manganese cobalt gallium silicide (Mn₄Co₈Ga₃Si) (R3̄m) was studied in DFT (PBE), where its mean atomic volume equals 11.5 Å^3/atom.

Within DFT (PBEsol), chromium molybdenum nitride (CrMoN₂) (P6₃/mmc) is found to have a D(E) averaged from about 0.2 eV below to about 0.2 eV above EF of 0.601 states/eV per atom.